Simulation summary

When Ge2Te in Cmcm is calculated with r2SCAN, the V/N is 28.7 Å3/atom.

We ran r2SCAN on V3Mn4Ga in P4/mmm and found that its V/N is 13.5 Å3/atom.